First-principles data

amorphous InGaO_x (In/Ga = 1/1), Ga atom (neighbours O at 1.85, 1.91 and 1.93 Å; H at 1.57 Å; nearest metal Ga at 3.00 Å; 1.57 Å from the defect) at an O vacancy holding one H (charge +1; as H on metal; the missing O was bonded to 1 In and 2 Ga; nearest metals Ga at 1.9 Å, In at 2.3 Å, Ga at 2.8 Å, In at 3.5 Å and In at 3.6 Å) by DFT (r2SCAN) (remark: not checked against measurements; a learned potential made the glass; without the cell's charged background, about 0.2 eV higher per unit of positive charge; with the core hole its sign may differ) => initial-state Ga 1s binding-energy shift (relative to its element's mean in the defect-free film) -0.17 eV, initial-state Ga 1s binding-energy shift (relative to the same atom without the defect) -0.18 eV
amorphous Ga-Zn oxide (Ga:Zn = 5:1), Ga atom (bonded to 4 O; 2.91 Å from the defect) at interstitial H (charge -1; as H on metal; nearest metals Zn at 1.7 Å, Ga at 1.7 Å, Zn at 2.5 Å, Ga at 2.9 Å and Ga at 3.1 Å) by DFT (r2SCAN) (remark: not checked against measurements; a learned potential made the glass; usually not the lowest form at this charge; without the cell's charged background, about 0.2 eV higher per unit of positive charge; with the core hole its sign may differ) => initial-state Ga 1s binding-energy shift (relative to its element's mean in the defect-free film) -0.17 eV, initial-state Ga 1s binding-energy shift (relative to the same atom without the defect) -0.23 eV